{"formula": "SnGaCuSe₄", "sg": "I4̄", "case": "Hg_Ga, 1 in 5", "xc": "r2SCAN", "a [angstrom]": 5.633, "c lattice constant [angstrom]": 11.24, "doped-site bond distance d_avg, averaged over the 4 nearest neighbours [angstrom]": 2.657, "change in average atomic volume [%]": 1.242}
{"formula": "Rh2O3(II)-type ferric oxide", "sg": "Pbcn", "case": "P_O (site 1 of 2), 1 in 24", "xc": "r2SCAN", "remark": "doubtful: the run may have ended in a false, metastable or unconverged electronic or spin state", "a [angstrom]": 7.293, "lattice parameter b [angstrom]": 5.096, "c lattice constant [angstrom]": 5.308, "doped-site bond distance d_avg, averaged over the 4 nearest neighbours [angstrom]": 2.109, "change in average atomic volume [%]": -1.595}